Simulation summary

Crystal & System & Functional & Remark & Zr 3d5/2 binding energy (referenced to the vacuum level of the adsorbate-free surface, calibrated to one measured line) [eV] \\
\hline
hydroxylated m-ZrO$_{2}$(001) slab with 7.5 bridge-bonded OH per nm² of surface & surface Zr atom (bonded to 6 O, and to N of the adsorbate; 1.0 Å below the adsorbate-free surface's top heavy atom) beside the adsorbed product of the step O-H* + Zr(NMe2)4 → O-Zr(NMe2)3* + HNMe2, areal coverage of 0.93 per square nanometer & r2SCAN ΔSCF on r2SCAN+rVV10 geometries & its lab check passed, but had no case like this; its calibration, in a metal, may not carry over; the product may have lower forms; less sure for a transition metal in a compound & 186.48 \\
non-crystalline HfO$_{2}$ carrying 6.7 OH per nm² of surface & Zr atom (in Cl3Zr; bonded to 3 Cl, and to 2 O of the surface) of the adsorbed product of the step O-H* + ZrCl4 → O-ZrCl3* + HCl, areal coverage of 0.84 per square nanometer & PBEsol ΔSCF on r2SCAN+rVV10 geometries & its lab check passed, but had no case like this; one small patch, and a learned potential made the glass; its calibration, in a metal, may not carry over; the product may have lower forms; less sure for a transition metal in a compound & 186.04 \\
β-Si3N4(0001) with 6.0 OH and 6.0 NH per nm² & Zr atom (bonded to 4 Cl, and to O of the surface) of intact adsorbed ZrCl4, coverage 0.67 per nm² & r2SCAN ΔSCF on r2SCAN+rVV10 geometries & its lab check passed, but had no case like this; the surface is metastable, as it has a lower form; its calibration, in a metal, may not carry over; a bond of the surface opens; less sure for a transition metal in a compound & 188.06 \\